bare TiN(100) slab, reaction MoF6 → MoF5* + F* at a full inhibitor layer of 3-hexyne (bound by hexyne → C6H9* + ½ H2; 2.8 per nm²), supercell area 1.78 nm², p_gas = 10 Pa; transition-state theory on optB88-vdW//r2SCAN+rVV10 (remark: not checked against measurements; its electronic state is in doubt; no saddle was found; the products lie above the transition state; with estimated vibrations); log10 of the site-normalised forward rate (s⁻¹) at 400 °C, reverse step neglected: 4.1